| crystal | system | functional | remark | result |
|---|---|---|---|---|
| amorphous Ga-Zn-O with Ga:Zn = 2:1 | O atom (bonded to 2 Ga and 1 Zn; 3.50 Å from the defect) at interstitial H (charge -1; as a hydroxyl; nearest metals Zn at 2.3 Å, Ga at 2.4 Å, Ga at 2.5 Å, Zn at 2.6 Å and Ga at 3.3 Å) | r²SCAN | such values missed their lab check; a learned potential made the glass; it may ionize in a larger cell; metals trap two of the electrons; the sign means little, as η is near 1 | C_Q (e²qQ/h) of ¹⁷O 5.90 MHz; η (EFG) 0.91 |
| amorphous Ga-Zn-O with Ga:Zn = 1:5 | O atom (bonded to 4 Zn; 2.71 Å from the defect) at interstitial H (charge -1; as H on metal; nearest metals Zn at 1.6 Å, Zn at 1.6 Å, Zn at 2.8 Å, Zn at 2.9 Å and Zn at 3.2 Å) | LAK on r2SCAN geometries | such values missed their lab check; a learned potential made the glass; usually not the lowest form at this charge; includes a lasting rearrangement of the glass; the sign means little, as η is near 1 | C_Q (e²qQ/h) of ¹⁷O -1.56 MHz |
| amorphous In-Zn-O with In:Zn = 2:1 | O atom (bonded to 3 In and 1 Zn; 3.97 Å from the defect) at interstitial H (charge -1; as H on metal; nearest metals In at 1.9 Å, In at 1.9 Å, In at 2.5 Å, In at 3.1 Å and In at 3.4 Å) | r²SCAN | such values missed their lab check; a learned potential made the glass; the structure isn't a minimum in HSE06; usually not the lowest form at this charge; includes a lasting rearrangement of the glass | C_Q (e²qQ/h) of ¹⁷O -2.46 MHz; η (EFG) 0.36 |
| amorphous In-Ga-O with In:Ga = 1:5 | O atom (bonded to 3 Ga; 3.26 Å from the defect) at an O vacancy (charge +2; the missing O was bonded to 1 In and 2 Ga; nearest metals In at 2.3 Å, Ga at 2.5 Å, Ga at 2.9 Å, Ga at 3.1 Å and Ga at 3.3 Å) | LAK on r2SCAN geometries | such values missed their lab check; a learned potential made the glass; includes a lasting rearrangement of the glass | C_Q (e²qQ/h) of ¹⁷O 6.38 MHz |